[HSE06] wurtzite aluminium nitride in P63mc, Be_Al–Ti_Al, charge +1, spin 1/2, about Cs symmetry, nucleus: Al with 4 N at 1.89 to 1.90 Å, 2.84 Å from the atom with the most spin (remark: the isotropic part lacks core polarization): ²⁷Al isotropic hyperfine coupling constant = 6.75 MHz, ²⁷Al anisotropic hyperfine constant b (A∥ = a + 2b) = 0.41 MHz